Compound	Space group	Functional	Remark	ΔEf [eV/atom]	observed
rock salt YAs	Fm3̄m, no. 225	DFT (PBEsol)	-	-1.6	formation enthalpy = -77.4 kcal/mol, or -1.68 eV/atom (NaCl structure)
cubic In₂Cu	Fm3̄m, no. 225	DFT (PBEsol)	-	0.0	-
orthorhombic YMnAs	Cmcm, no. 63	DFT (PBE)	-	-0.6	-
tetragonal KCeIrO₄	I4mm, no. 107	SevenNet-l3i5 (machine-learned potential)	-	-1.8	-
tetragonal NaBiS₂	P4/mmm, no. 123	PBE+D3(BJ)	-	-0.8	-
orthorhombic RuCoPdNi	Pmmm, no. 47	PBE+D2	doubtful: it includes the strain energy of another functional's geometry	0.2	-
Os2Hg2O7	Fd-3m	DFT (PBE)	-	-0.7	-
orthorhombic TiNb	Cmmm, no. 65	DFT (PBE)	-	0.0	-
orthorhombic WMo₃Ru₁₂	Pmm2, no. 25	PET-OMat-S (machine-learned potential)	-	-0.1	-
orthorhombic Mo₃WS₈	Imm2, no. 44	DFT (r2SCAN)	doubtful: it includes the strain energy of another functional's geometry	-1.0	-
orthorhombic Sn₅Ge₂Si₅	Pmm2, no. 25	DFT (PBE)	-	0.2	-
rhombohedral MgZnO₂	R3̄m, no. 166	DFT (PBE)	-	-2.0	-
rhombohedral Li₂AuZnCd₄	R3m, no. 160	RPBE	doubtful: it includes the strain energy of another functional's geometry	-0.2	-
orthorhombic HfZr₄N₅	Immm, no. 71	DFT (PBEsol)	-	-2.0	-
Pd3PtGe2Si2	Pm	DFT (PBE)	-	-0.5	-
hexagonal B₂NP	P6̄m2, no. 187	PET-MAD-S 1.6+D3(BJ) (machine-learned potential)	-	0.1	-